DFT results

With r2SCAN on HSE06 geometries, we obtain for the N_O-C_O associate in HfO2 (hafnium oxide) (Pca2_1, No. 29) (charge 0, spin 1/2, on the O site with 4 Hf at a mean 2.18 Å and the O site with 4 Hf at a mean 2.18 Å, about C1 symmetry, nucleus: O with 3 Hf at 2.04 to 2.15 Å, 2.73 Å from the atom with the most spin) (remark: the electron may be partly the host's own; in a test radical the isotropic part was over 25% off the all-electron value) a Fermi contact hyperfine coupling a_iso of ¹⁷O of -10.4 MHz and an A_dip(¹⁷O) (A∥ = A_iso + 2A_dip) of -4.75 MHz. Calculations on an O atom (bonded to 1 In and 2 Zn; 3.20 Å from the defect) at an O vacancy (charge +2; the missing O was bonded to 1 In and 2 Zn; nearest metals Zn at 2.1 Å, Zn at 2.1 Å, In at 2.5 Å, In at 3.4 Å and Zn at 3.5 Å) in a-InZnO (In:Zn = 1:1) with DFT (r2SCAN) (remark: not checked against measurements; a learned potential made the glass; without the cell's charged background, about 0.2 eV higher per unit of positive charge; with the core hole its sign may differ) yield an initial-state oxygen 1s core-electron binding energy minus its mean value in the film without defects of -0.12 eV and an initial-state ΔBE(O 1s) vs. the same atom without the defect of 0.24 eV. Calculations on one H2O molecule in glassy GeSe2 (at the bottleneck in one periodic cell, closest contact 2.38 Å between H of the gas and Se of the glass, opening centred 2.47 Å from the nearest atom of the undisturbed structure) with rev-vdW-DF2 on r2SCAN+rVV10 geometries (remark: not checked against measurements; a learned potential made the glass; bonds of the glass change; a lower path may be missing; the top is approximate, as no saddle converged) yield an E_a for permeation (highest transition state on the easiest route through the glass vs. the free gas) of 0.05 eV and a diffusion barrier (highest point on the lowest-barrier path through the glass, relative to the lowest-energy site) of 0.52 eV. Calculations on La_C in 4H-silicon carbide (4H stacking, hexagonal C position, Q = +3, La relaxed off-centre, free-carrier scattering not included, orientation-averaged) with HSE06 (partly with r2SCAN force constants) + T-matrix and Boltzmann transport (remark: the same calculation in r2SCAN missed its lab check on dopants that give free carriers; the defect's scattering is probably a little low; rough, as it's largely extrapolated to long waves; from a small supercell, whose images affect the defect strongly) yield a phononic thermal conductivity at 300 K with 1 × 10²¹ defects per cubic centimetre of 31.6 W/(m K). With RPBE on r2SCAN geometries, we obtain for Os_C in Mo2C (dimolybdenum carbide) (Pbcn, No. 60) (chemical-potential range limited by precipitation of the pure elements or by vacancies forming spontaneously, without other compounds as competing phases) (remark: not checked against measurements) a solution energy of Os under Mo-rich conditions, relative to bulk Os of 4.97 eV and a solution energy of Os under C-rich conditions, relative to bulk Os of 5.52 eV. Calculations on one impact of a neutral 25 eV H atom on single layer of WSe2 (incident along the normal, aimed at a point 0.1 Å from the highest W atom, on a line that passes 1.84 Å from Se at the top and 1.87 Å from Se at the top, slab at 0 K) with r2SCAN molecular dynamics (remark: not checked against measurements; one trajectory, not a mean) yield a N_broken (slab bonds, final) of 0.00. With HSE06 ΔSCF, we obtain for a Ga atom (bonded to 1 O at 1.84 Å, 2 N at 2.00 to 2.03 Å and 1 Ga at 2.61 Å; 1.8 Å from the defect's centre; 0.8 Å into the GaN from the interface) at an N vacancy (charge -1; 0.6 Å into the GaN from the interface) in a stack of SiO2 layer on the (1-100) surface of GaN (remark: atoms' shifts narrowly missed their lab check; one small model of the interface) a ΔE_B(Ga 2p) relative to the same atom in the defect-free system of -1.17 eV. Calculations on the La_Al-C_O associate in α-alumina (R-3c, No. 167) (charge -1, spin 1/2, about C1 symmetry, nucleus: Al with 5 O at 1.89 to 2.04 Å and 1 C at 1.96 Å, 1.96 Å from the atom with the most spin) with PBEsol on HSE06 geometries yield a ²⁷Al quadrupolar coupling constant of -13.2 MHz and a spin density integrated over the atom's Voronoi cell of 0.006 electrons. With r2SCAN+rVV10, we obtain for ferroelectric t-PbZr0.5Ti0.5O3(001) (P4mm) between (001)-oriented iridium plates with no voltage across them (16 cation planes thick, ending in (Zr,Ti)O2 below and PbO above, ordered alloy, fcc Ir strained to fit the film, abrupt single-domain model, polarized toward the top interface, planes counted from the interface that the polarization points away from) (remark: not checked against measurements) a cation–anion polar displacement along the film normal in cation plane 7 of 0.37 Å, a cation–anion polar displacement along the film normal in cation plane 8 of 0.50 Å, a cation–anion polar displacement along the film normal in cation plane 9 of 0.37 Å, a cation–anion polar displacement along the film normal in cation plane 10 of 0.49 Å, a cation–anion polar displacement along the film normal in cation plane 11 of 0.37 Å and a cation–anion polar displacement along the film normal in cation plane 12 of 0.49 Å. Calculations on polar o-Hf0.5Zr0.5O2 with 6.25% of the cations replaced by Sn ((111) film, -2% biaxial strain, one Hf15Zr15Sn2O64 SQS, lowest-barrier unconstrained switching path found, 32 f.u.) with r2SCAN+rVV10 (remark: not checked against measurements) yield a ferroelectric switching energy barrier of 26.7 meV per formula unit. With ωB97X-D3(BJ), we obtain for gaseous RuCp(OH) a dipole moment μ of 1.73 D. Calculations on an O atom (bonded to 3 In and 1 Ga; 2.75 Å from the defect) at an O vacancy (charge +2; the missing O was bonded to 3 Ga; nearest metals Ga at 1.6 Å, Ga at 2.1 Å, Ga at 2.7 Å, Ga at 2.7 Å and In at 3.2 Å) in amorphous InGaZnO4 (cooled at 3 K/ps) with HSE06 on r2SCAN geometries (remark: such values missed their lab check; a learned potential made the glass; includes a lasting rearrangement of the glass) yield an electric quadrupole coupling constant C_Q of the O-17 nucleus of 2.99 MHz.